First-principles data

Crystal, Symmetry, Case, Theory, Remark, Highest stable charge [e], Lowest stable charge [e]
cubic zinc selenide, -, H replacing Se, DD-RSH-CAM, this method missed its lab check, 1, -1
4H-silicon carbide, #186, Zn at an interstitial site, DD-RSH-CAM, a further charge may be stable; a lower state may be missing; this method missed its lab check, 2, 0.00